Crystal	Space group	Theory	Result
layered antiperovskite Li7O2Br3	-	r²SCAN + SOC	valence spin splitting 0.00 meV; valence spin splitting coefficient α 0.00 eV Å; conduction spin splitting 0.00 meV; conduction spin splitting coefficient α 0.00 eV Å
silver tungstate	No. 58	r²SCAN + SOC	valence spin splitting 0.00 meV; valence spin splitting coefficient α 0.00 eV Å; conduction spin splitting 0.00 meV; conduction spin splitting coefficient α 0.00 eV Å
Ba2HfSeS3	Immm	r²SCAN + SOC	valence spin splitting 0.00 meV; valence spin splitting coefficient α 0.00 eV Å; conduction spin splitting 0.00 meV; conduction spin splitting coefficient α 0.00 eV Å
HgPSeS2	P-1	r²SCAN + SOC	valence spin splitting 0.00 meV; valence spin splitting coefficient α 0.00 eV Å; conduction spin splitting 0.00 meV; conduction spin splitting coefficient α 0.00 eV Å
KZnAsCl6	No. 149	r²SCAN + SOC	valence spin splitting 13 meV; conduction spin splitting 170 meV
La3ONTe2	No. 62	r²SCAN + SOC	valence spin splitting 0.00 meV; valence spin splitting coefficient α 0.00 eV Å; conduction spin splitting 0.00 meV; conduction spin splitting coefficient α 0.00 eV Å
RbY3F10	No. 186	r²SCAN + SOC	valence spin splitting 0.00 meV; conduction spin splitting 0.00 meV
C8H15ClN4O3	No. 2	r²SCAN + SOC	valence spin splitting 0.00 meV; valence spin splitting coefficient α 0.00 eV Å; conduction spin splitting 0.00 meV; conduction spin splitting coefficient α 0.00 eV Å